Calculated properties

Formula	Symmetry	Case	Theory	Remark	Result	experiment
cubic MnZn₃	Pm3̄m, #221	-	DFT-r2SCAN	not the ground state	density of states within about 0.2 eV of the Fermi level 0.477 states/eV per atom; mean Fermi velocity 6.816 10⁵ m/s; spin polarisation near the Fermi level -44.37 %; largest spin moment on one atom 3.598 μB	MnZn3 (α): ordered moment 2.5 μB (for Mn, neutron diffraction)
wurtzite Si₀.₅Ge₀.₅	P6₃mc, #186	uniaxially strained by +1% along [11̄00]	DFT-r2SCAN	-	lowest optical phonon at the zone centre (negative if imaginary) 76.66 cm⁻¹	-
antifluorite Na₂Se	Fm3̄m, #225	+1% biaxial strain parallel to (110)	PBEsol+SOC	-	electron effective mass 0.23 m_e	-
rhombohedral ordered Sn₀.₅Ge₀.₅Se	R3̄m, #166	-	DFT-PBE	-	volume 25.2 Å³/atom	-
ScSbSe2Te	R3m	-	DFT (LDA)	without LO-TO splitting	highest zone-center phonon 258 cm-1	-
tetragonal K₂MoO₆Ti	P4/mmm, #123	-	DFT-r2SCAN	-	volume 12.1 Å³/atom	-
monoclinic O₆Si₂Sn	C2, #5	-	GW (G₀W₀@PBE)	-	calculated smallest direct gap 6.343 eV	-
orthorhombic CoIrPtRuSi₈	Pmm2, #25	+2.4% biaxial strain parallel to (001)	DFT-PBE	-	volume 15.2 Å³/atom	-
cubic AuGaLi	F4̄3m, #216	-	DFT (LDA)	without LO-TO splitting	highest zone-center phonon 353 cm-1	-
ScAlO3	C2/m	-	DFT-PBEsol	-	lattice constant a 12.59 Å; lattice constant b 3.116 Å; lattice constant c 5.840 Å; density 3.551 g/cm³; mean distance to the nearest neighbour 1.829 Å; β of the conventional cell 101.8 °	ScAlO3 (perovskite, Pnma): density 4.28 g/cm³
tetragonal Ba₂O₆PbZr	P4/mmm, #123	using the Ba₂TiPbO₆ cell parameters	DFT-PBEsol	-	mean distance to the nearest neighbour 2.223 Å; mean distance from the Zr site to its 6 nearest neighbours 2.053 Å	-
trigonal MgS₂Se₂Zn₃	P3m1, #156	under 8 GPa	PET-OMat-S (machine-learned potential)	-	volume 20.3 Å³/atom	-